DFT results

r2SCAN+rVV10 run on Y3PdTe2 in C2/m finished: elastic modulus c11 = 102 GPa, elastic modulus c12 = 40.2 GPa, elastic modulus c13 = 46.5 GPa, elastic modulus c22 = 96.5 GPa, elastic modulus c23 = 48.4 GPa, elastic modulus c33 = 92.3 GPa
r2SCAN+U run on RhMnLa2O6 in C2/m finished: elastic modulus c11 = 251 GPa, elastic modulus c12 = 104 GPa, elastic modulus c13 = 137 GPa, elastic modulus c22 = 281 GPa, elastic modulus c23 = 152 GPa, elastic modulus c33 = 267 GPa
r2SCAN+rVV10 run on C12H28Cd3N30O2 in C2 finished: elastic modulus c46 = -0.3 GPa
r2SCAN+U run on MoLa3O7 in P212121 finished: elastic modulus c44 = 81.8 GPa, elastic modulus c55 = 63.7 GPa, elastic modulus c66 = 49.6 GPa
r2SCAN+rVV10 run on Ba2La2Sb2O in I4/mmm finished: elastic modulus c11 = 100 GPa, elastic modulus c12 = 35.9 GPa, elastic modulus c13 = 32.3 GPa, elastic modulus c33 = 61.4 GPa, elastic modulus c44 = 18.8 GPa, elastic modulus c66 = 36.1 GPa
r2SCAN+rVV10 run on SnSO4 in P-1 finished: elastic modulus c44 = 8.4 GPa, elastic modulus c55 = 12.3 GPa, elastic modulus c66 = 22.2 GPa, elastic modulus c14 = -2.3 GPa, elastic modulus c15 = 9.4 GPa, elastic modulus c16 = -1.5 GPa
r²SCAN run on TiZr2Mg2 in I4/mmm finished: elastic modulus c11 = 148 GPa, elastic modulus c12 = 24.1 GPa, elastic modulus c13 = 40.1 GPa, elastic modulus c33 = 105 GPa, elastic modulus c44 = 54.1 GPa, elastic modulus c66 = 17.4 GPa
r2SCAN+U run on CrCaBaF7 in P2/c finished: elastic modulus c11 = 99.0 GPa, elastic modulus c12 = 48.2 GPa, elastic modulus c13 = 43.3 GPa, elastic modulus c22 = 93.4 GPa, elastic modulus c23 = 41.2 GPa, elastic modulus c33 = 131 GPa
r2SCAN+U run on V10BaO17 in C2/c finished: elastic modulus c46 = 6.0 GPa
r²SCAN run on CoMnCaGe2 in I-4m2 finished: elastic modulus c11 = 145 GPa, elastic modulus c12 = 17.5 GPa, elastic modulus c13 = 51.6 GPa, elastic modulus c33 = 152 GPa, elastic modulus c44 = 58.8 GPa, elastic modulus c66 = 51.8 GPa
r²SCAN run on Sc6Pt5Al in P2/m finished: elastic modulus c11 = 205 GPa, elastic modulus c12 = 115 GPa, elastic modulus c13 = 96.3 GPa, elastic modulus c22 = 161 GPa, elastic modulus c23 = 97.0 GPa, elastic modulus c33 = 179 GPa
r²SCAN run on Ag2CuP2O7 in C2/c finished: elastic modulus c11 = 98.2 GPa, elastic modulus c12 = 53.9 GPa, elastic modulus c13 = 64.6 GPa, elastic modulus c22 = 64.3 GPa, elastic modulus c23 = 52.3 GPa, elastic modulus c33 = 109 GPa
r2SCAN+U run on Na2MnS2O8 in C2/c finished: elastic modulus c11 = 88.2 GPa, elastic modulus c12 = 32.7 GPa, elastic modulus c13 = 28.6 GPa, elastic modulus c22 = 74.0 GPa, elastic modulus c23 = 28.9 GPa, elastic modulus c33 = 82.5 GPa
r2SCAN+rVV10 run on C7H8ClN3O4 in Cc finished: elastic modulus c11 = 21.2 GPa, elastic modulus c12 = 14.9 GPa, elastic modulus c13 = 14.4 GPa, elastic modulus c22 = 23.6 GPa, elastic modulus c23 = 11.4 GPa, elastic modulus c33 = 21.7 GPa
r²SCAN run on InRhEu in Pnma finished: elastic modulus c44 = 33.6 GPa, elastic modulus c55 = 27.2 GPa, elastic modulus c66 = 26.2 GPa
r²SCAN run on AuPt3Y4 in Pmm2 finished: elastic modulus c11 = 126 GPa, elastic modulus c12 = 89.2 GPa, elastic modulus c13 = 73.7 GPa, elastic modulus c22 = 146 GPa, elastic modulus c23 = 98.7 GPa, elastic modulus c33 = 161 GPa
r²SCAN run on GaNi2Ca2C in Immm finished: elastic modulus c44 = 15.4 GPa, elastic modulus c55 = 30.7 GPa, elastic modulus c66 = 46.9 GPa
r2SCAN+rVV10 run on Cu2Au2Se7 in P-1 finished: elastic modulus c45 = 8.1 GPa, elastic modulus c46 = -3.9 GPa, elastic modulus c56 = -3.8 GPa
r²SCAN run on Hg2Cs in Imma finished: elastic modulus c11 = 19.4 GPa, elastic modulus c12 = 9.6 GPa, elastic modulus c13 = 13.0 GPa, elastic modulus c22 = 17.8 GPa, elastic modulus c23 = 7.7 GPa, elastic modulus c33 = 13.5 GPa
r2SCAN+rVV10 run on bismuth pentafluoride in C2/c finished: elastic modulus c46 = -0.5 GPa
r2SCAN+U+rVV10 run on CoSb2S2O4F12 in P-1 finished: elastic modulus c24 = -2.9 GPa, elastic modulus c25 = -4.1 GPa, elastic modulus c26 = 3.0 GPa, elastic modulus c34 = -2.4 GPa, elastic modulus c35 = -3.0 GPa, elastic modulus c36 = 2.9 GPa
r²SCAN run on ordered ScHf0.75Ti0.25N2 in R-3m finished: elastic modulus c11 = 492 GPa, elastic modulus c12 = 116 GPa, elastic modulus c13 = 125 GPa, elastic modulus c33 = 481 GPa, elastic modulus c44 = 188 GPa, elastic modulus c14 = -8.2 GPa
r²SCAN run on Pt2YGeSi in P4/nmm finished: elastic modulus c11 = 196 GPa, elastic modulus c12 = 111 GPa, elastic modulus c13 = 144 GPa, elastic modulus c33 = 197 GPa, elastic modulus c44 = 53.9 GPa, elastic modulus c66 = 15.2 GPa
r2SCAN+rVV10 run on C10H8ClN3O2Zn in P-1 finished: elastic modulus c45 = -4.0 GPa, elastic modulus c46 = -0.3 GPa, elastic modulus c56 = 1.1 GPa